At the LAK on r²SCAN geometries level, a Ga atom (bonded to 4 O; 2.99 Å from the defect) at interstitial H (charge -1; as H on metal; nearest metals Ga at 1.6 Å, Ga at 2.5 Å, Ga at 3.0 Å, Ga at 3.2 Å and Ga at 3.3 Å) in amorphous Ga2O3 (remark: such values missed their lab check; a learned potential made the glass; usually not the lowest form at this charge; includes a lasting rearrangement of the glass) shows a quadrupole coupling C_Q of ⁷¹Ga of 12.9 MHz.

At the RPBE//rev-vdW-DF2 level, SiH2I coadsorbed with a pre-existing C6H6 adlayer (1.7 per nm²) on Si-terminated C54-TiSi2(111) (slab area 1.82 × 10⁻¹⁴ cm² per cell) (remark: the same calculation in rev-vdW-DF2 missed its lab check on clean surfaces) shows a formation energy (against SiH4(g), HI(g) and H2(g)) of -0.84 eV.

At the harmonic transition-state theory on r²SCAN+rVV10//rev-vdW-DF2 level, RhCl(PF3)2* dissociation into RhCl(PF3)* and PF3* on Rh(211) with 7.9 preadsorbed CH3 per nm² (slab area 1.78 × 10⁻¹⁴ cm² per cell) (remark: the same calculation in rev-vdW-DF2 missed its lab check on clean surfaces' barriers; the layer rearranges into a higher form than its reference, and a lower one may exist; the search may have missed a lower arrangement of the layer; only an estimate, as no saddle converged; the slab's lower magnetic state isn't used; may be too fast, as any rise to the separated fragments isn't counted) shows a log10 of the reaction probability per collision from the gas (300 °C, if the layer doesn't block it) of 0.0.

According to r²SCAN with semicore states, a Ga atom (bonded to 5 O at 1.86 to 1.98 Å) in amorphous In-Ga mixed oxide with a molar In-to-Ga ratio of 3:1 (quenched structure 6, no defects) (remark: such values missed their lab check; a learned potential made the glass; the sign means little, as η is near 1) has a quadrupole coupling C_Q of ⁷¹Ga of -10.2 MHz.

At the r²SCAN level, an O atom (bonded to 2 In and 1 Ga; 3.16 Å from the defect) at an O vacancy holding one H (charge -1; as H on metal; the missing O was bonded to 3 In and 1 Zn; nearest metals In at 2.0 Å, Zn at 2.2 Å, In at 2.3 Å, In at 2.3 Å and Ga at 3.0 Å) in amorphous oxide with a metal composition of In:Ga:Zn = 3:1:1 (remark: not checked against measurements; a learned potential made the glass; it may ionize in a larger cell; metals trap two of the electrons, and in HSE06 such forms are almost never as stable as charge +1; includes a lasting rearrangement of the glass; without the cell's charged background, about 0.2 eV higher per unit of positive charge; with the core hole its sign may differ) shows an initial-state O 1s binding-energy shift (relative to its element's mean in the defect-free film) of -0.28 eV and an initial-state O 1s binding-energy shift (relative to the same atom without the defect) of 0.02 eV.

According to r²SCAN, an O atom (bonded to 1 Ga and 3 Zn; to 4 Zn without the defect; 3.61 Å from the defect) at interstitial H (charge -1; as a hydroxyl; nearest metals Zn at 2.7 Å, Ga at 2.7 Å, Ga at 2.9 Å, In at 2.9 Å and Ga at 3.2 Å) in amorphous oxide with a metal composition of In:Ga:Zn = 1:3:2 (remark: not checked against measurements; a learned potential made the glass; metals trap two of the electrons, and in HSE06 such forms are almost never as stable as charge +1; without the cell's charged background, about 0.2 eV higher per unit of positive charge; with the core hole its sign may differ) has an initial-state O 1s binding-energy shift (relative to its element's mean in the defect-free film) of -0.40 eV and an initial-state O 1s binding-energy shift (relative to the same atom without the defect) of 0.26 eV.

At the LAK on r²SCAN geometries level, an O atom (bonded to 2 Ga and 1 Zn; 2.48 Å from the defect) at an O vacancy holding two H (charge 0; as two H on metals; the missing O was bonded to 2 Ga and 1 Zn; nearest metals Ga at 1.7 Å, Ga at 1.9 Å, Zn at 2.0 Å, Zn at 3.0 Å and Ga at 3.1 Å) in amorphous Ga-Zn oxide (Ga:Zn = 2:1) (remark: such values missed their lab check; a learned potential made the glass) shows a quadrupole coupling C_Q of ¹⁷O of 5.07 MHz.

According to PBEsol ΔSCF on HSE06 geometries, an In atom (bonded to 5 O at 2.06 to 2.34 Å; 5.3 Å from the defect's centre; 7.0 Å into the amorphous In3GaZn2O8 from the other interface) at an O vacancy with added N (charge +4; spin moment 1 μB; 6.9 Å into the amorphous In3GaZn2O8 from the interface) in a stack of amorphous Al2O3 on an amorphous In3GaZn2O8 substrate (remark: atoms' shifts narrowly missed their lab check; one small model of the interface; includes a wider rearrangement of the stack; an unsure alignment; atoms move off their sites) has an initial-state part of the In 3d shift (relative to the mean line inside the amorphous In3GaZn2O8 without the defect) of 0.49 eV and a final-state (screening) part of the In 3d shift (relative to the mean line inside the amorphous In3GaZn2O8 without the defect) of -0.03 eV.